Computed values

## interstitial H in amorphous In-Sn-O with an In/Sn atomic ratio of 5/1, 155-atom supercell, sample 6
r2SCAN + transition-state theory results
remark: a learned potential made the glass; the activation energy is too high, to judge by measurements on In-Ga-Zn oxides
log10 of the defect's diffusivity in cm²/s (charge +1, at 100 °C): -16.4
log10 of the defect's diffusivity in cm²/s (charge +1, at 200 °C): -13.2
log10 of the defect's diffusivity in cm²/s (charge +1, at 300 °C): -11.1
log10 of the defect's diffusivity in cm²/s (charge +1, at 400 °C): -9.6